Relaxed structures from a DFT study of an adlayer of atomic Cl on Al/Cu-terminated θ-CuAl2(101)

They can include metastable forms and reference structures, such as a clean host or a free molecule. Learned potentials proposed many of the starting structures, and made any amorphous part.

A slab (Al48ClCu24), relaxed in rev-vdW-DF2 with the first 30 atoms held:
73
Lattice="12.0884 0 0 -3.0221 11.6434 0 0 0 22.5" pbc="T T F"
Al 3.979 2.763 6
Al 10.023 2.763 6
Al 0.957 6.644 6
Al 7.001 6.644 6
Al -2.065 10.525 6
Al 3.979 10.525 6
Cu 0 1.254 6.348
Cu 6.044 1.254 6.348
Cu 3.022 5.135 6.348
Cu 9.066 5.135 6.348
Cu 0 9.016 6.348
Cu 6.044 9.016 6.348
Al 0.957 3.626 6.696
Al 7.001 3.626 6.696
Al 3.979 7.507 6.696
Al 10.023 7.507 6.696
Al 0.957 11.388 6.696
Al 7.001 11.388 6.696
Al 2.065 1.235 7.896
Al 8.11 1.235 7.896
Al -0.957 5.116 7.896
Al 5.088 5.116 7.896
Al 2.065 8.997 7.896
Al 8.11 8.997 7.896
Cu 3.022 3.607 8.244
Cu 9.066 3.607 8.244
Cu 0 7.488 8.244
Cu 6.044 7.488 8.244
Cu 3.022 11.369 8.244
Cu 9.066 11.369 8.244
Al 5.081 2.088 8.591
Al 11.113 2.075 8.593
Al 2.055 5.955 8.61
Al 8.064 5.955 8.589
Al -0.976 9.843 8.591
Al 5.081 9.861 8.589
Al 10.025 7.44 9.746
Al 3.97 7.496 9.697
Al 0.965 11.333 9.748
Al 0.965 3.558 9.759
Al 7.016 3.566 9.78
Al 7.021 11.327 9.762
Cu 3.008 2.043 10.144
Cu 9.054 2.033 10.147
Cu -0.013 5.924 10.146
Cu 3.005 9.818 10.133
Cu 9.05 9.799 10.142
Cu 5.999 5.935 10.204
Al 0.954 0.495 10.507
Al 7.034 0.475 10.487
Al 10.056 4.349 10.504
Al 3.995 4.375 10.514
Al 0.949 8.278 10.491
Al 6.987 8.254 10.522
Al 5.058 1.952 11.618
Al 8.118 5.888 11.559
Al 11.082 1.987 11.661
Al 2.02 5.899 11.667
Al 5.01 9.727 11.7
Al -1.01 9.764 11.659
Cu 3.03 0.43 12.027
Cu 9.101 0.386 12.033
Cu 0.03 4.308 12.034
Cu 2.976 8.231 12.009
Cu 9.099 8.186 12.027
Cu 6.121 4.241 12.059
Al 1.659 2.514 12.346
Al -1.336 6.41 12.344
Al 4.675 6.571 12.269
Al 1.659 10.313 12.346
Al 7.705 10.25 12.349
Al 7.725 2.428 12.371
Cl 5.433 5.559 14.088

A slab (Al48ClCu24), relaxed in rev-vdW-DF2 with the first 30 atoms held:
73
Lattice="12.0884 0 0 -3.0221 11.6434 0 0 0 22.5" pbc="T T F"
Al 3.979 2.763 6
Al 10.023 2.763 6
Al 0.957 6.644 6
Al 7.001 6.644 6
Al -2.065 10.525 6
Al 3.979 10.525 6
Cu 0 1.254 6.348
Cu 6.044 1.254 6.348
Cu 3.022 5.135 6.348
Cu 9.066 5.135 6.348
Cu 0 9.016 6.348
Cu 6.044 9.016 6.348
Al 0.957 3.626 6.696
Al 7.001 3.626 6.696
Al 3.979 7.507 6.696
Al 10.023 7.507 6.696
Al 0.957 11.388 6.696
Al 7.001 11.388 6.696
Al 2.065 1.235 7.896
Al 8.11 1.235 7.896
Al -0.957 5.116 7.896
Al 5.088 5.116 7.896
Al 2.065 8.997 7.896
Al 8.11 8.997 7.896
Cu 3.022 3.607 8.244
Cu 9.066 3.607 8.244
Cu 0 7.488 8.244
Cu 6.044 7.488 8.244
Cu 3.022 11.369 8.244
Cu 9.066 11.369 8.244
Al 5.069 2.075 8.593
Al 11.124 2.087 8.59
Al 2.02 5.955 8.587
Al 8.099 5.955 8.608
Al 5.068 9.844 8.592
Al -0.964 9.861 8.589
Al 3.981 7.439 9.746
Al 10.011 7.496 9.693
Al 7.009 11.333 9.749
Al 0.971 3.564 9.778
Al 7.01 3.558 9.759
Al 0.977 11.327 9.761
Cu 3.011 2.033 10.149
Cu 9.052 2.043 10.144
Cu 6.034 5.924 10.145
Cu 3.006 9.798 10.142
Cu 9.049 9.819 10.135
Cu -0.044 5.936 10.204
Al 0.994 0.473 10.486
Al 6.999 0.496 10.508
Al 4.019 4.346 10.502
Al 10.04 4.375 10.514
Al 0.942 8.256 10.521
Al 6.991 8.279 10.492
Al 2.082 5.887 11.55
Al 11.102 1.951 11.615
Al 5.04 1.988 11.664
Al 8.068 5.899 11.665
Al -1.034 9.727 11.704
Al 5.034 9.766 11.662
Cu 3.058 0.386 12.032
Cu 9.078 0.432 12.029
Cu 6.078 4.31 12.034
Cu 3.055 8.185 12.027
Cu 9.018 8.232 12.008
Cu 0.077 4.243 12.058
Al 7.706 2.516 12.347
Al 4.713 6.412 12.343
Al -1.365 6.582 12.265
Al 1.663 10.251 12.35
Al 7.703 10.315 12.348
Al 1.676 2.424 12.372
Cl -0.62 5.559 14.082

A slab (Al48Cl4Cu24), relaxed in rev-vdW-DF2 with the first 30 atoms held:
76
Lattice="12.0884 0 0 -3.0221 11.6434 0 0 0 22.5" pbc="T T F"
Al 3.979 2.763 6
Al 10.023 2.763 6
Al 0.957 6.644 6
Al 7.001 6.644 6
Al -2.065 10.525 6
Al 3.979 10.525 6
Cu 0 1.254 6.348
Cu 6.044 1.254 6.348
Cu 3.022 5.135 6.348
Cu 9.066 5.135 6.348
Cu 0 9.016 6.348
Cu 6.044 9.016 6.348
Al 0.957 3.626 6.696
Al 7.001 3.626 6.696
Al 3.979 7.507 6.696
Al 10.023 7.507 6.696
Al 0.957 11.388 6.696
Al 7.001 11.388 6.696
Al 2.065 1.235 7.896
Al 8.11 1.235 7.896
Al -0.957 5.116 7.896
Al 5.088 5.116 7.896
Al 2.065 8.997 7.896
Al 8.11 8.997 7.896
Cu 3.022 3.607 8.244
Cu 9.066 3.607 8.244
Cu 0 7.488 8.244
Cu 6.044 7.488 8.244
Cu 3.022 11.369 8.244
Cu 9.066 11.369 8.244
Al 5.047 2.067 8.603
Al 11.1 2.076 8.598
Al 2.056 5.962 8.605
Al 8.072 5.973 8.583
Al -1.008 9.832 8.592
Al 5.102 9.852 8.619
Al 0.946 3.598 9.695
Al 6.972 3.62 9.688
Al 3.974 7.486 9.7
Al 7.015 11.381 9.731
Al 10.029 7.442 9.762
Al 0.955 11.316 9.762
Cu -0.021 5.923 10.121
Cu 2.994 9.797 10.123
Cu 2.969 2.043 10.19
Cu 9.015 2.058 10.181
Cu 5.978 5.935 10.187
Cu 9.009 9.796 10.197
Al 0.975 0.464 10.519
Al 7.037 0.452 10.476
Al 3.935 4.385 10.515
Al 10.048 4.362 10.477
Al 0.982 8.231 10.472
Al 6.997 8.223 10.498
Al 5.083 1.982 11.542
Al 11.125 2.008 11.581
Al 8.095 5.829 11.56
Al -0.961 9.725 11.551
Al 1.95 5.865 11.748
Al 4.978 9.682 11.701
Cu 9.076 0.381 12.025
Cu -0.013 4.312 11.998
Cu 6.041 4.284 12.026
Cu 2.975 8.181 12.006
Cu 3.096 0.362 12.053
Cu 9.142 8.098 12.05
Al 7.711 2.61 12.247
Al 1.683 2.67 12.27
Al 4.621 6.506 12.274
Al 7.623 10.252 12.255
Al -1.333 6.322 12.385
Al 1.675 10.208 12.382
Cl 8.432 1.625 14.094
Cl 2.425 1.666 14.095
Cl 5.4 5.511 14.093
Cl 8.411 9.365 14.114

A slab (Al48Cl4Cu24), relaxed in rev-vdW-DF2 with the first 30 atoms held:
76
Lattice="12.0884 0 0 -3.0221 11.6434 0 0 0 22.5" pbc="T T F"
Al 3.979 2.763 6
Al 10.023 2.763 6
Al 0.957 6.644 6
Al 7.001 6.644 6
Al -2.065 10.525 6
Al 3.979 10.525 6
Cu 0 1.254 6.348
Cu 6.044 1.254 6.348
Cu 3.022 5.135 6.348
Cu 9.066 5.135 6.348
Cu 0 9.016 6.348
Cu 6.044 9.016 6.348
Al 0.957 3.626 6.696
Al 7.001 3.626 6.696
Al 3.979 7.507 6.696
Al 10.023 7.507 6.696
Al 0.957 11.388 6.696
Al 7.001 11.388 6.696
Al 2.065 1.235 7.896
Al 8.11 1.235 7.896
Al -0.957 5.116 7.896
Al 5.088 5.116 7.896
Al 2.065 8.997 7.896
Al 8.11 8.997 7.896
Cu 3.022 3.607 8.244
Cu 9.066 3.607 8.244
Cu 0 7.488 8.244
Cu 6.044 7.488 8.244
Cu 3.022 11.369 8.244
Cu 9.066 11.369 8.244
Al 5.06 2.066 8.617
Al 11.104 2.066 8.617
Al 2.028 5.964 8.59
Al 8.072 5.964 8.59
Al -0.968 9.854 8.59
Al 5.077 9.854 8.59
Al 0.948 3.615 9.714
Al 6.991 3.615 9.713
Al 3.954 7.491 9.68
Al 9.998 7.49 9.681
Al 0.975 11.314 9.776
Al 7.019 11.314 9.776
Cu 2.998 9.799 10.127
Cu 9.042 9.799 10.127
Cu 2.974 2.034 10.189
Cu 9.018 2.034 10.189
Cu -0.053 5.95 10.181
Cu 5.992 5.95 10.181
Al 1.001 0.432 10.495
Al 7.045 0.432 10.495
Al 3.989 4.361 10.502
Al 10.034 4.361 10.501
Al 0.94 8.274 10.489
Al 6.985 8.275 10.488
Al 5.077 1.967 11.559
Al 11.122 1.967 11.559
Al 2.059 5.904 11.571
Al 8.104 5.904 11.571
Al -1.043 9.683 11.705
Al 5.001 9.683 11.705
Cu 0.023 4.292 12.02
Cu 6.067 4.293 12.02
Cu 2.99 8.195 12.001
Cu 9.034 8.195 12.001
Cu 3.083 0.335 12.053
Cu 9.127 0.335 12.053
Al 1.652 2.56 12.249
Al 7.695 2.56 12.249
Al -1.331 6.589 12.269
Al 4.712 6.588 12.269
Al 1.652 10.188 12.398
Al 7.697 10.189 12.398
Cl 2.384 1.662 14.121
Cl 8.428 1.662 14.12
Cl -0.606 5.526 14.077
Cl 5.438 5.527 14.077

A slab (Al48Cl4Cu24), relaxed in rev-vdW-DF2 with the first 30 atoms held:
76
Lattice="12.0884 0 0 -3.0221 11.6434 0 0 0 22.5" pbc="T T F"
Al 3.979 2.763 6
Al 10.023 2.763 6
Al 0.957 6.644 6
Al 7.001 6.644 6
Al -2.065 10.525 6
Al 3.979 10.525 6
Cu 0 1.254 6.348
Cu 6.044 1.254 6.348
Cu 3.022 5.135 6.348
Cu 9.066 5.135 6.348
Cu 0 9.016 6.348
Cu 6.044 9.016 6.348
Al 0.957 3.626 6.696
Al 7.001 3.626 6.696
Al 3.979 7.507 6.696
Al 10.023 7.507 6.696
Al 0.957 11.388 6.696
Al 7.001 11.388 6.696
Al 2.065 1.235 7.896
Al 8.11 1.235 7.896
Al -0.957 5.116 7.896
Al 5.088 5.116 7.896
Al 2.065 8.997 7.896
Al 8.11 8.997 7.896
Cu 3.022 3.607 8.244
Cu 9.066 3.607 8.244
Cu 0 7.488 8.244
Cu 6.044 7.488 8.244
Cu 3.022 11.369 8.244
Cu 9.066 11.369 8.244
Al 5.032 2.074 8.586
Al 2.046 5.962 8.592
Al 8.049 5.952 8.57
Al -1.012 9.837 8.578
Al 5.086 9.845 8.603
Al 11.179 2.112 8.652
Al 10.007 7.446 9.72
Al 3.971 7.488 9.675
Al 0.95 11.32 9.748
Al 6.994 11.37 9.695
Al 6.995 3.559 9.754
Al 1.019 3.654 9.804
Cu 9.045 2.043 10.125
Cu 2.998 9.812 10.113
Cu 2.964 2.04 10.201
Cu 0.001 5.926 10.204
Cu 5.979 5.919 10.181
Cu 8.993 9.788 10.193
Al 0.944 0.414 10.476
Al 7.013 0.487 10.464
Al 10.045 4.348 10.473
Al 1.011 8.205 10.498
Al 6.951 8.258 10.521
Al 3.897 4.414 10.57
Al 5.064 1.978 11.547
Al 8.087 5.857 11.519
Al -0.954 9.693 11.528
Al 4.986 9.759 11.735
Al 10.963 1.899 11.751
Al 2.033 5.947 11.83
Cu 3.093 0.325 12.035
Cu 8.988 0.414 12.006
Cu 6.093 4.246 12.043
Cu 3.037 8.229 11.989
Cu -0.108 4.235 12.076
Cu 9.075 8.142 12.055
Al 1.458 2.372 12.21
Al -1.416 6.374 12.293
Al 4.745 6.607 12.253
Al 7.665 10.424 12.265
Al 7.709 2.458 12.376
Al 1.7 10.219 12.379
Cl 1.378 5.139 13.873
Cl 2.28 1.568 14.079
Cl 5.506 5.611 14.073
Cl 8.422 9.441 14.093

A slab (Al48Cl4Cu24), relaxed in rev-vdW-DF2 with the first 30 atoms held:
76
Lattice="12.0884 0 0 -3.0221 11.6434 0 0 0 22.5" pbc="T T F"
Al 3.979 2.763 6
Al 10.023 2.763 6
Al 0.957 6.644 6
Al 7.001 6.644 6
Al -2.065 10.525 6
Al 3.979 10.525 6
Cu 0 1.254 6.348
Cu 6.044 1.254 6.348
Cu 3.022 5.135 6.348
Cu 9.066 5.135 6.348
Cu 0 9.016 6.348
Cu 6.044 9.016 6.348
Al 0.957 3.626 6.696
Al 7.001 3.626 6.696
Al 3.979 7.507 6.696
Al 10.023 7.507 6.696
Al 0.957 11.388 6.696
Al 7.001 11.388 6.696
Al 2.065 1.235 7.896
Al 8.11 1.235 7.896
Al -0.957 5.116 7.896
Al 5.088 5.116 7.896
Al 2.065 8.997 7.896
Al 8.11 8.997 7.896
Cu 3.022 3.607 8.244
Cu 9.066 3.607 8.244
Cu 0 7.488 8.244
Cu 6.044 7.488 8.244
Cu 3.022 11.369 8.244
Cu 9.066 11.369 8.244
Al 5.052 2.092 8.581
Al 11.125 2.072 8.618
Al 8.058 5.935 8.604
Al 2.04 5.969 8.598
Al 5.038 9.846 8.582
Al -0.953 9.853 8.608
Al 0.949 3.624 9.711
Al 3.967 7.5 9.703
Al 9.991 7.475 9.676
Al 7.006 11.312 9.745
Al 0.955 11.391 9.705
Al 7.012 3.548 9.773
Cu 9.042 2.022 10.129
Cu 9.042 9.8 10.12
Cu 2.96 2.051 10.188
Cu -0.064 5.944 10.182
Cu 5.998 5.916 10.191
Cu 2.958 9.816 10.186
Al 0.955 0.47 10.483
Al 7.027 0.459 10.491
Al 4.024 4.32 10.491
Al 10.03 4.36 10.495
Al 0.94 8.246 10.484
Al 6.996 8.246 10.497
Al 2.047 5.839 11.546
Al 5.077 1.94 11.562
Al 8.107 5.902 11.586
Al 5.062 9.744 11.585
Al 11.049 1.958 11.66
Al -1.062 9.7 11.699
Cu 3.012 0.376 12.026
Cu 9.097 0.384 12.024
Cu -0.014 4.289 12.029
Cu 3.041 8.141 12.017
Cu 9.017 8.217 12.006
Cu 6.143 4.218 12.057
Al 1.59 2.554 12.249
Al 4.669 6.422 12.249
Al -1.341 6.61 12.267
Al 1.589 10.294 12.258
Al 7.73 2.403 12.376
Al 7.71 10.276 12.358
Cl 2.361 1.631 14.102
Cl 5.385 5.474 14.11
Cl -0.623 5.557 14.08
Cl 2.346 9.326 14.101

A slab (Al48Cl6Cu24), relaxed in rev-vdW-DF2 with the first 30 atoms held:
78
Lattice="12.0884 0 0 -3.0221 11.6434 0 0 0 22.5" pbc="T T F"
Al 3.979 2.763 6
Al 10.023 2.763 6
Al 0.957 6.644 6
Al 7.001 6.644 6
Al -2.065 10.525 6
Al 3.979 10.525 6
Cu 0 1.254 6.348
Cu 6.044 1.254 6.348
Cu 3.022 5.135 6.348
Cu 9.066 5.135 6.348
Cu 0 9.016 6.348
Cu 6.044 9.016 6.348
Al 0.957 3.626 6.696
Al 7.001 3.626 6.696
Al 3.979 7.507 6.696
Al 10.023 7.507 6.696
Al 0.957 11.388 6.696
Al 7.001 11.388 6.696
Al 2.065 1.235 7.896
Al 8.11 1.235 7.896
Al -0.957 5.116 7.896
Al 5.088 5.116 7.896
Al 2.065 8.997 7.896
Al 8.11 8.997 7.896
Cu 3.022 3.607 8.244
Cu 9.066 3.607 8.244
Cu 0 7.488 8.244
Cu 6.044 7.488 8.244
Cu 3.022 11.369 8.244
Cu 9.066 11.369 8.244
Al 5.05 2.08 8.597
Al 11.095 2.08 8.598
Al 2.028 5.961 8.597
Al 8.073 5.962 8.597
Al -0.993 9.843 8.597
Al 5.051 9.843 8.598
Al 0.938 3.612 9.695
Al 6.982 3.612 9.695
Al 3.959 7.493 9.693
Al 10.004 7.494 9.695
Al 0.938 11.374 9.695
Al 6.982 11.375 9.695
Cu 2.951 2.048 10.175
Cu 8.996 2.047 10.175
Cu -0.071 5.928 10.175
Cu 5.974 5.928 10.174
Cu 2.952 9.809 10.175
Cu 8.995 9.81 10.175
Al 0.96 0.461 10.476
Al 7.006 0.459 10.477
Al 3.983 4.342 10.476
Al 10.028 4.34 10.476
Al 0.961 8.222 10.477
Al 7.005 8.222 10.476
Al 5.046 1.957 11.567
Al 11.09 1.957 11.568
Al 2.024 5.838 11.568
Al 8.069 5.838 11.566
Al -0.998 9.72 11.566
Al 5.045 9.717 11.569
Cu 3.023 0.378 12.018
Cu 9.067 0.377 12.019
Cu 0.001 4.258 12.019
Cu 6.045 4.258 12.018
Cu 3.022 8.139 12.018
Cu 9.068 8.14 12.018
Al 1.624 10.318 12.25
Al 1.624 2.555 12.252
Al 7.668 2.554 12.251
Al -1.399 6.435 12.251
Al 4.647 6.437 12.251
Al 7.668 10.316 12.251
Cl 2.361 1.596 14.101
Cl 8.404 1.596 14.101
Cl -0.662 5.478 14.101
Cl 5.383 5.478 14.1
Cl 2.36 9.361 14.099
Cl 8.405 9.357 14.1

A slab (Al48Cl6Cu24), relaxed in rev-vdW-DF2 with the first 30 atoms held:
78
Lattice="12.0884 0 0 -3.0221 11.6434 0 0 0 22.5" pbc="T T F"
Al 3.979 2.763 6
Al 10.023 2.763 6
Al 0.957 6.644 6
Al 7.001 6.644 6
Al -2.065 10.525 6
Al 3.979 10.525 6
Cu 0 1.254 6.348
Cu 6.044 1.254 6.348
Cu 3.022 5.135 6.348
Cu 9.066 5.135 6.348
Cu 0 9.016 6.348
Cu 6.044 9.016 6.348
Al 0.957 3.626 6.696
Al 7.001 3.626 6.696
Al 3.979 7.507 6.696
Al 10.023 7.507 6.696
Al 0.957 11.388 6.696
Al 7.001 11.388 6.696
Al 2.065 1.235 7.896
Al 8.11 1.235 7.896
Al -0.957 5.116 7.896
Al 5.088 5.116 7.896
Al 2.065 8.997 7.896
Al 8.11 8.997 7.896
Cu 3.022 3.607 8.244
Cu 9.066 3.607 8.244
Cu 0 7.488 8.244
Cu 6.044 7.488 8.244
Cu 3.022 11.369 8.244
Cu 9.066 11.369 8.244
Al 5.037 2.065 8.592
Al 11.1 2.078 8.601
Al 2.069 5.989 8.635
Al 8.065 5.97 8.618
Al 5.057 9.84 8.577
Al -0.992 9.858 8.567
Al 0.933 3.61 9.683
Al 6.962 3.614 9.697
Al 10.011 7.506 9.691
Al 6.973 11.373 9.655
Al 4.019 7.503 9.796
Al 0.967 11.312 9.758
Cu 2.955 2.03 10.173
Cu 9.001 2.05 10.175
Cu -0.064 5.933 10.181
Cu 5.972 5.959 10.235
Cu 3.019 9.797 10.19
Cu 9.018 9.821 10.157
Al 7.041 0.441 10.484
Al 0.965 0.471 10.487
Al 3.974 4.338 10.463
Al 10.01 4.352 10.484
Al 0.928 8.256 10.45
Al 6.984 8.301 10.478
Al 5.073 1.947 11.518
Al 11.102 1.955 11.579
Al 2.018 5.822 11.592
Al 8.045 5.852 11.624
Al -0.986 9.741 11.551
Al 5.091 9.75 11.688
Cu 3.064 0.368 12.042
Cu 9.069 0.398 12.029
Cu -0.011 4.254 12.014
Cu 6.027 4.257 12.024
Cu 2.861 8.132 12.003
Cu 9.058 8.167 12.011
Al 1.688 2.614 12.248
Al 7.69 2.588 12.248
Al -1.424 6.434 12.245
Al 7.822 10.495 12.218
Al 4.601 6.415 12.364
Al 1.607 10.207 12.371
Cl 4.986 8.36 13.715
Cl 2.369 1.647 14.108
Cl 8.372 1.619 14.112
Cl 4.954 5.019 14.07
Cl -0.677 5.478 14.094
Cl 8.555 9.52 14.062

A slab (Al48Cl6Cu24), relaxed in rev-vdW-DF2 with the first 30 atoms held:
78
Lattice="12.0884 0 0 -3.0221 11.6434 0 0 0 22.5" pbc="T T F"
Al 3.979 2.763 6
Al 10.023 2.763 6
Al 0.957 6.644 6
Al 7.001 6.644 6
Al -2.065 10.525 6
Al 3.979 10.525 6
Cu 0 1.254 6.348
Cu 6.044 1.254 6.348
Cu 3.022 5.135 6.348
Cu 9.066 5.135 6.348
Cu 0 9.016 6.348
Cu 6.044 9.016 6.348
Al 0.957 3.626 6.696
Al 7.001 3.626 6.696
Al 3.979 7.507 6.696
Al 10.023 7.507 6.696
Al 0.957 11.388 6.696
Al 7.001 11.388 6.696
Al 2.065 1.235 7.896
Al 8.11 1.235 7.896
Al -0.957 5.116 7.896
Al 5.088 5.116 7.896
Al 2.065 8.997 7.896
Al 8.11 8.997 7.896
Cu 3.022 3.607 8.244
Cu 9.066 3.607 8.244
Cu 0 7.488 8.244
Cu 6.044 7.488 8.244
Cu 3.022 11.369 8.244
Cu 9.066 11.369 8.244
Al 5.037 2.065 8.592
Al 11.101 2.078 8.601
Al 2.069 5.989 8.636
Al 8.065 5.97 8.618
Al 5.057 9.84 8.577
Al -0.992 9.858 8.567
Al 0.933 3.61 9.683
Al 6.961 3.614 9.697
Al 10.011 7.506 9.691
Al 6.973 11.373 9.655
Al 4.019 7.504 9.796
Al 0.967 11.312 9.758
Cu 2.955 2.03 10.174
Cu 9.001 2.05 10.175
Cu -0.064 5.933 10.181
Cu 5.972 5.96 10.235
Cu 3.018 9.798 10.19
Cu 9.018 9.821 10.157
Al 7.041 0.441 10.485
Al 0.965 0.471 10.487
Al 3.974 4.339 10.463
Al 10.01 4.353 10.484
Al 0.928 8.256 10.45
Al 6.983 8.302 10.479
Al 5.073 1.948 11.518
Al 11.103 1.956 11.579
Al 2.018 5.822 11.592
Al 8.046 5.853 11.623
Al -0.987 9.741 11.552
Al 5.09 9.751 11.687
Cu 3.064 0.368 12.042
Cu 9.07 0.399 12.03
Cu -0.011 4.255 12.014
Cu 6.027 4.258 12.024
Cu 2.861 8.133 12.004
Cu 9.057 8.166 12.01
Al 1.688 2.613 12.248
Al 7.689 2.589 12.248
Al -1.423 6.436 12.246
Al 7.822 10.495 12.218
Al 4.599 6.414 12.363
Al 1.606 10.207 12.37
Cl 4.975 8.369 13.715
Cl 2.368 1.647 14.108
Cl 8.372 1.622 14.112
Cl 4.956 5.024 14.071
Cl -0.677 5.478 14.094
Cl 8.553 9.519 14.062

A slab (Al48Cl6Cu24), relaxed in rev-vdW-DF2 with the first 30 atoms held:
78
Lattice="12.0884 0 0 -3.0221 11.6434 0 0 0 22.5" pbc="T T F"
Al 3.979 2.763 6
Al 10.023 2.763 6
Al 0.957 6.644 6
Al 7.001 6.644 6
Al -2.065 10.525 6
Al 3.979 10.525 6
Cu 0 1.254 6.348
Cu 6.044 1.254 6.348
Cu 3.022 5.135 6.348
Cu 9.066 5.135 6.348
Cu 0 9.016 6.348
Cu 6.044 9.016 6.348
Al 0.957 3.626 6.696
Al 7.001 3.626 6.696
Al 3.979 7.507 6.696
Al 10.023 7.507 6.696
Al 0.957 11.388 6.696
Al 7.001 11.388 6.696
Al 2.065 1.235 7.896
Al 8.11 1.235 7.896
Al -0.957 5.116 7.896
Al 5.088 5.116 7.896
Al 2.065 8.997 7.896
Al 8.11 8.997 7.896
Cu 3.022 3.607 8.244
Cu 9.066 3.607 8.244
Cu 0 7.488 8.244
Cu 6.044 7.488 8.244
Cu 3.022 11.369 8.244
Cu 9.066 11.369 8.244
Al 5.05 2.082 8.595
Al 11.092 2.079 8.598
Al 2.029 5.963 8.598
Al 8.071 5.961 8.597
Al -0.995 9.841 8.593
Al 5.05 9.841 8.597
Al 0.936 3.613 9.688
Al 6.983 3.61 9.696
Al 3.96 7.492 9.698
Al 10.004 7.493 9.693
Al 0.935 11.372 9.693
Al 6.981 11.372 9.695
Cu 2.951 2.046 10.176
Cu 8.996 2.045 10.176
Cu -0.071 5.927 10.178
Cu 5.973 5.927 10.177
Cu 2.951 9.81 10.177
Cu 8.997 9.809 10.175
Al 0.962 0.458 10.479
Al 7.009 0.458 10.475
Al 3.985 4.339 10.477
Al 10.028 4.337 10.48
Al 0.962 8.22 10.478
Al 7.007 8.221 10.478
Al 5.044 1.952 11.57
Al 11.089 1.951 11.573
Al 2.022 5.834 11.57
Al 8.068 5.836 11.569
Al -0.995 9.716 11.569
Al 5.048 9.716 11.57
Cu 3.022 0.379 12.023
Cu 9.066 0.378 12.021
Cu -0.002 4.26 12.024
Cu 6.046 4.258 12.019
Cu 3.021 8.141 12.021
Cu 9.067 8.143 12.021
Al 1.619 2.554 12.246
Al 7.664 2.548 12.253
Al -1.406 6.431 12.252
Al 4.638 6.427 12.253
Al 1.627 10.322 12.252
Al 7.67 10.32 12.251
Cl 2.35 1.591 14.098
Cl 8.387 1.583 14.105
Cl -0.675 5.476 14.105
Cl 5.368 5.463 14.103
Cl 2.353 9.35 14.101
Cl 8.398 9.357 14.102

A slab (Al48Cl8Cu24), relaxed in rev-vdW-DF2 with the first 30 atoms held:
80
Lattice="12.0884 0 0 -3.0221 11.6434 0 0 0 22.5" pbc="T T F"
Al 3.979 2.763 6
Al 10.023 2.763 6
Al 0.957 6.644 6
Al 7.001 6.644 6
Al -2.065 10.525 6
Al 3.979 10.525 6
Cu 0 1.254 6.348
Cu 6.044 1.254 6.348
Cu 3.022 5.135 6.348
Cu 9.066 5.135 6.348
Cu 0 9.016 6.348
Cu 6.044 9.016 6.348
Al 0.957 3.626 6.696
Al 7.001 3.626 6.696
Al 3.979 7.507 6.696
Al 10.023 7.507 6.696
Al 0.957 11.388 6.696
Al 7.001 11.388 6.696
Al 2.065 1.235 7.896
Al 8.11 1.235 7.896
Al -0.957 5.116 7.896
Al 5.088 5.116 7.896
Al 2.065 8.997 7.896
Al 8.11 8.997 7.896
Cu 3.022 3.607 8.244
Cu 9.066 3.607 8.244
Cu 0 7.488 8.244
Cu 6.044 7.488 8.244
Cu 3.022 11.369 8.244
Cu 9.066 11.369 8.244
Al 5.03 2.063 8.572
Al 11.116 2.084 8.586
Al 2.088 5.995 8.625
Al 8.05 5.955 8.624
Al 5.024 9.834 8.613
Al -0.935 9.887 8.612
Al 6.97 11.375 9.645
Al 0.931 3.611 9.663
Al 6.936 3.582 9.698
Al 9.992 7.494 9.663
Al 3.994 7.512 9.838
Al 1.034 11.335 9.865
Cu 9.041 2.07 10.146
Cu 9.036 9.822 10.146
Cu 2.981 2.034 10.172
Cu -0.036 5.937 10.166
Cu 5.988 5.984 10.249
Cu 3.029 9.821 10.338
Al 4.048 4.319 10.449
Al 0.943 8.277 10.403
Al 0.983 0.476 10.478
Al 7.074 0.493 10.501
Al 10.046 4.408 10.471
Al 6.979 8.34 10.49
Al 5.167 1.984 11.527
Al 2.073 5.74 11.539
Al 11.157 2.007 11.564
Al 8.102 5.912 11.637
Al -0.928 9.743 11.565
Al 5.142 9.825 11.767
Cu 3.026 0.374 12.026
Cu 9.11 0.481 12.029
Cu 0.005 4.29 12.026
Cu 6.086 4.261 12.033
Cu 9.072 8.196 12.013
Cu 2.799 8.054 12.063
Al 1.773 2.711 12.246
Al 8.139 3.05 12.237
Al -1.198 6.675 12.245
Al 7.913 10.614 12.214
Al 4.669 6.45 12.387
Al 1.885 10.523 12.583
Cl 5.144 8.361 13.718
Cl 5.974 0.148 14.016
Cl 1.538 8.744 13.961
Cl 8.636 9.609 14.047
Cl 2.43 1.624 14.058
Cl 8.904 2.092 14.061
Cl 4.972 5.002 14.057
Cl -0.649 5.55 14.07
